| Formula | Symmetry | Case | Theory | Remark | Result |
|---|---|---|---|---|---|
| 4H-SiC | - | C self-interstitial, 4H polytype, charge -1, spin 1/2, about Cs symmetry, nucleus: C with 1 C at 1.43 Å and 3 Si at 1.78 to 2.03 Å, part of the defect, 1.43 Å from the atom with the most spin | r2SCAN on HSE06 geometries | in a test radical the isotropic part was over 25% off the all-electron value | ¹³C Fermi contact term a 4.55 MHz; ¹³C anisotropic hyperfine parameter b (A∥ = a + 2b) 11.0 MHz |
| C | Fd-3m | substitutional Cu impurity, charge 0, spin 3/2, about Td symmetry, nucleus: C with 4 C at 1.53 to 1.55 Å, 3.92 Å from the atom with the most spin, mean of 12 alike | PBEsol on HSE06 geometries | - | ¹³C Fermi contact term a 8.34 MHz; ¹³C anisotropic hyperfine parameter b (A∥ = a + 2b) 1.50 MHz; atomic spin population (Voronoi partitioning) 0.033 electrons |